r2SCAN run on orthorhombic RbSnF3 in #62 finished: clamped-ion permittivity ε_∞ computed with the r2SCAN functional = 2.69
HSE06 run on tetragonal CdIn2SnP4 in #111 finished: calculated VBM–CBM gap = 1.0 eV
r²SCAN+rVV10 run on (111)-oriented monoclinic Cd4SbP3 surface in #4 finished: surface formation energy = 0.7 J/m2
r²SCAN+rVV10 run on In2ClF2 in I4/mmm finished: magnetic moment per atom = 0.0 μB/atom